crystal  space group  functional  superconducting temperature at other mu star (0.10) [K]  superconducting temperature at other mu star (0.16) [K]
ScGe₂  Cmcm  DFT (r2SCAN)  2.1  0.61
LiCaSn  P6̄m2  PBEsol + SOC  0.00  0.00